[r2SCAN+rVV10] a free-standing (101) film of 8 cation layers cut from tetragonal (P42/nmc) HfO2, indexed on a 3.6 × 3.6 × 5.2 Å cell, with 4 × (O replaced by 2 F) on each face per 45 Å² cell (remark: not checked against measurements; it may have no barrier to the lower form; only metastable): relative change in interlayer spacing from the bulk value for cation layers 1 and 2 (layer 1 at the face with the higher vacuum level) = 13.9 %, relative change in interlayer spacing from the bulk value for cation layers 2 and 3 (layer 1 at the face with the higher vacuum level) = 1.9 %, relative change in interlayer spacing from the bulk value for cation layers 3 and 4 (layer 1 at the face with the higher vacuum level) = 0.7 %, relative change in interlayer spacing from the bulk value for cation layers 4 and 5 (layer 1 at the face with the higher vacuum level) = 0.2 %, relative change in interlayer spacing from the bulk value for cation layers 5 and 6 (layer 1 at the face with the higher vacuum level) = 0.6 %